First-principles data

| crystal | symmetry | system | method | remark | result |
|---|---|---|---|---|---|
| YNbO4 | P2_1/c, no. 14 | (100) biaxial strain, ε_∥ = -1.5%, ε_⊥ = 0 | GGA-PBEsol | - | hole mass (harmonic mean over directions) 3.613 m_e; energy relative to the unstrained cell 8.265 meV/atom; mean in-plane stress, positive in tension -6.470 GPa |
| MoSSe | P-6m2, no. 187 | (0001) plane strained biaxially by +1.2% | PBE+D3(BJ) | - | hole mass (harmonic mean over directions) 0.725 m_e; energy relative to the unstrained cell 3.759 meV/atom; mean in-plane stress, positive in tension 2.888 GPa |
| Al4P3As | Amm2 | -1% biaxial strain in the (001) plane | LDA | - | hole mass (harmonic mean over directions) 0.291 m_e |
| GeC3O8 | C2, no. 5 | (001) plane strained biaxially by +1.5% | LDA | - | hole mass (harmonic mean over directions) 1.996 m_e |
| Sc2BiAlO6 | R3, no. 146 | - | GGA-PBE | - | hole mass (harmonic mean over directions) 7.089 m_e |
| In5AlP6 | P-4m2, no. 115 | under uniaxial strain of -1.2% in the [001] direction | GGA-PBE | - | hole mass (harmonic mean over directions) 0.158 m_e; energy relative to the unstrained cell 0.655 meV/atom; uniaxial stress, positive in tension -0.673 GPa |
| Hf2ZrTiO8 | Amm2, no. 38 | - | mBJ | doubtful | hole mass (harmonic mean over directions) 1.911 m_e |
| WMoS2Se2 | P-3m1, no. 164 | under uniaxial strain of +1% in the [1-100] direction | GFN1-xTB (tight binding) | doubtful: it relaxed to a cell whose proportions differ from the given one's by over 8% | hole mass (harmonic mean over directions) 0.946 m_e; energy relative to the unstrained cell 0.885 meV/atom; uniaxial stress, positive in tension 1.524 GPa |
| CdZnSi2O6 | R3, no. 146 | (0001) plane strained biaxially by +3% | GGA-PBEsol | doubtful | hole mass (harmonic mean over directions) 3.635 m_e |
| Sn2SiS4 | P2_1/c, no. 14 | under uniaxial strain of +1.5% in the [010] direction | LDA | - | hole mass (harmonic mean over directions) 1.325 m_e |
| SiS2-type BeCl2 | - | (100) plane strained biaxially by +1% | rVV10 | - | hole mass (harmonic mean over directions) 2.793 m_e; energy relative to the unstrained cell 0.630 meV/atom; mean in-plane stress, positive in tension 0.462 GPa |
| CuMgHBr2 | P2/m, no. 10 | - | GGA-PBEsol | - | hole mass (harmonic mean over directions) 1.124 m_e |
| W4Se7S | Cm | - | PBE+D3(BJ) | - | hole mass (harmonic mean over directions) 0.809 m_e |
| PbCd2Se3 | Imm2 | - | GGA-PBE | doubtful | hole mass (harmonic mean over directions) 1.194 m_e |
| Mg4TiSiO8 | P3m1, no. 156 | - | GGA-PBEsol | - | hole mass (harmonic mean over directions) 2.873 m_e; shear modulus (Hill average) 56.81 GPa; Young's modulus (Hill average) 146.5 GPa; elastic constant C11 166.6 GPa; elastic constant C12 75.90 GPa |
| Ge3Si3N8 | R3, no. 146 | - | GGA-PBE | doubtful | hole mass (harmonic mean over directions) 1.528 m_e |
| WSSe | P-6m2 | -1% biaxial strain in the (0001) plane | vdW-DF-cx | - | hole mass (harmonic mean over directions) 0.783 m_e; energy relative to the unstrained cell 3.242 meV/atom; mean in-plane stress, positive in tension -2.875 GPa |
| AlIn2GaO6 | R3, no. 146 | - | GGA-PBEsol | doubtful | hole mass (harmonic mean over directions) 1.882 m_e |
| ScAlTa2O8 | P2, no. 3 | - | r²SCAN | - | hole mass (harmonic mean over directions) 1.906 m_e |
| Ge4SSe2Te | Pm, no. 6 | (001) plane strained biaxially by +2% | LDA | - | hole mass (harmonic mean over directions) 0.836 m_e |
| BaSrZr2O6 | Fm-3m, no. 225 | 4 GPa | GGA-PBE | doubtful | hole mass (harmonic mean over directions) 1.259 m_e |
| Sb2S3 | - | sheet, +1.6% biaxial strain in its plane | GGA-PBE | doubtful | hole mass (harmonic mean over directions) 0.486 m_e |
| Li2TaNbO6 | R-3 | - | GGA-PBEsol | - | hole mass (harmonic mean over directions) 1.687 m_e; shear modulus (Hill average) 99.40 GPa; Young's modulus (Hill average) 243.9 GPa; elastic constant C11 270.3 GPa; elastic constant C12 51.67 GPa |
| Nb2O5 | Cmmm | -1% uniaxial strain along [001] | GGA-PBE | - | hole mass (harmonic mean over directions) 2.016 m_e |